Calculated properties

Task: estimate the r2SCAN meta-GGA result for the (10-10) face of La3RhAl3Ge2 (lanthanum rhodium aluminum germanide) (No. 189) (18.7 Å thick).
Answer: ⟨d_NN⟩ 2.810 Å, vertical distance between the film's topmost and bottommost nuclei 17.68 Å and shortest interatomic distance 2.668 Å

Task: estimate the r2SCAN meta-GGA result for the (11-20) face of BaRuPtO6 (barium ruthenium platinum oxide) (No. 149) (10.5 Å thick).
Answer: ⟨d_NN⟩ 1.961 Å, vertical distance between the film's topmost and bottommost nuclei 10.98 Å and shortest interatomic distance 1.668 Å

Q: What does HSE06 hybrid DFT give for the (010) surface of Cs2AgNbS4 (Fddd) (17.6 Å film)?
A: The ⟨d_NN⟩ is 2.618 Å, the vertical distance between the film's topmost and bottommost nuclei is 16.66 Å and the shortest interatomic distance is 2.264 Å.

Q: What does r2SCAN meta-GGA give for the (010) surface of V3W3Cr2 (Immm) (6.4 Å film)?
A: The ⟨d_NN⟩ is 2.544 Å, the vertical distance between the film's topmost and bottommost nuclei is 4.330 Å and the shortest interatomic distance is 2.475 Å.

Task: estimate the HSE06 hybrid DFT result for the (100) face of orthorhombic perovskite scandium aluminate (5.2 Å thick).
Answer: ⟨d_NN⟩ 1.857 Å, vertical distance between the film's topmost and bottommost nuclei 4.374 Å and shortest interatomic distance 1.804 Å

Q: What does HSE06 hybrid DFT give for the (110) face of CdZnS2 (cadmium zinc sulfide) (No. 31) (3.4 Å thick)?
A: The ⟨d_NN⟩ is 2.309 Å, the vertical distance between the film's topmost and bottommost nuclei is 1.708 Å and the shortest interatomic distance is 2.259 Å.

Task: estimate the r2SCAN meta-GGA result for the (100) face of LaRu2Si2N (No. 139) (4.1 Å thick).
Answer: ⟨d_NN⟩ 2.065 Å, vertical distance between the film's topmost and bottommost nuclei 2.171 Å and shortest interatomic distance 1.768 Å

Q: What does HSE06 hybrid DFT give for the (100) surface of HfO2 (Pmn21) (5.1 Å film)?
A: The ⟨d_NN⟩ is 2.015 Å, the vertical distance between the film's topmost and bottommost nuclei is 3.834 Å and the shortest interatomic distance is 1.978 Å.

Q: What does r2SCAN meta-GGA give for the (100) face of Pt4Cu3 intermetallic (No. 139) (4.1 Å thick)?
A: The ⟨d_NN⟩ is 2.519 Å, the vertical distance between the film's topmost and bottommost nuclei is 2.671 Å and the shortest interatomic distance is 2.385 Å.

Q: What does HSE06 hybrid DFT give for the (010) face of AgInSeTe (No. 9) (4.4 Å thick)?
A: The ⟨d_NN⟩ is 2.629 Å, the vertical distance between the film's topmost and bottommost nuclei is 3.441 Å and the shortest interatomic distance is 2.552 Å.

Task: estimate the HSE06 hybrid DFT result for the (010) face of PbCd3Se2Te2 (No. 38) (10.1 Å thick).
Answer: ⟨d_NN⟩ 2.714 Å, vertical distance between the film's topmost and bottommost nuclei 9.287 Å and shortest interatomic distance 2.597 Å

Q: What does HSE06 hybrid DFT give for the (010) face of AgCd2GaSe4 (silver cadmium gallium selenide) (No. 8) (4.2 Å thick)?
A: The ⟨d_NN⟩ is 2.442 Å, the vertical distance between the film's topmost and bottommost nuclei is 3.789 Å and the shortest interatomic distance is 2.326 Å.

Task: estimate the HSE06 hybrid DFT result for the (11-20) surface of CsCaSbCl6 (P312) (14.0 Å film).
Answer: ⟨d_NN⟩ 2.690 Å, vertical distance between the film's topmost and bottommost nuclei 13.33 Å and shortest interatomic distance 2.434 Å

Task: estimate the HSE06 hybrid DFT result for the (010) surface of Pb4SnSe2Te3 (Cm) (8.9 Å film).
Answer: ⟨d_NN⟩ 2.918 Å, vertical distance between the film's topmost and bottommost nuclei 7.206 Å and shortest interatomic distance 2.748 Å

Task: estimate the r2SCAN meta-GGA result for the (101) face of BaSc2As2 (barium scandium arsenide) (No. 139) (4.2 Å thick).
Answer: ⟨d_NN⟩ 2.785 Å, vertical distance between the film's topmost and bottommost nuclei 2.373 Å and shortest interatomic distance 2.648 Å

Q: What does r2SCAN meta-GGA give for the (110) surface of In3Se2S2 (C2/m) (11.1 Å film)?
A: The ⟨d_NN⟩ is 2.594 Å, the vertical distance between the film's topmost and bottommost nuclei is 10.09 Å and the shortest interatomic distance is 2.484 Å.

Q: What does r2SCAN meta-GGA give for the (110) face of TaPt intermetallic (No. 123) (17.8 Å thick)?
A: The ⟨d_NN⟩ is 2.781 Å, the vertical distance between the film's topmost and bottommost nuclei is 15.89 Å and the shortest interatomic distance is 2.747 Å.

Task: estimate the r2SCAN meta-GGA result for the (010) face of Ir2Si (iridium silicide) (No. 62) (8.0 Å thick).
Answer: ⟨d_NN⟩ 2.403 Å, vertical distance between the film's topmost and bottommost nuclei 6.024 Å and shortest interatomic distance 2.360 Å

Task: estimate the r2SCAN meta-GGA result for the (10-11) face of ScCo6Ge4Si2 (No. 191) (7.4 Å thick).
Answer: ⟨d_NN⟩ 2.363 Å, vertical distance between the film's topmost and bottommost nuclei 6.410 Å and shortest interatomic distance 2.249 Å

Task: estimate the r2SCAN meta-GGA result for the (100) face of Ba7GaBi2O2 (barium gallium bismuth oxide) (No. 139) (7.9 Å thick).
Answer: ⟨d_NN⟩ 2.955 Å, vertical distance between the film's topmost and bottommost nuclei 5.732 Å and shortest interatomic distance 2.591 Å

Q: What does r2SCAN meta-GGA give for the (10-10) face of V2ZnN (vanadium zinc nitride) (No. 194) (9.9 Å thick)?
A: The ⟨d_NN⟩ is 2.103 Å, the vertical distance between the film's topmost and bottommost nuclei is 8.594 Å and the shortest interatomic distance is 1.923 Å.

Q: What does r2SCAN meta-GGA give for the (100) surface of YZrBi (P4/nmm) (10.8 Å film)?
A: The ⟨d_NN⟩ is 3.117 Å, the vertical distance between the film's topmost and bottommost nuclei is 9.050 Å and the shortest interatomic distance is 3.048 Å.

Task: estimate the r2SCAN meta-GGA result for the (110) surface of Y4ScSe4 (I4/m) (12.3 Å film).
Answer: ⟨d_NN⟩ 2.766 Å, vertical distance between the film's topmost and bottommost nuclei 11.26 Å and shortest interatomic distance 2.715 Å

Q: What does r2SCAN meta-GGA give for the (11-20) surface of Hf2Ti2C3N (R-3m) (4.7 Å film)?
A: The ⟨d_NN⟩ is 2.140 Å, the vertical distance between the film's topmost and bottommost nuclei is 3.242 Å and the shortest interatomic distance is 2.036 Å.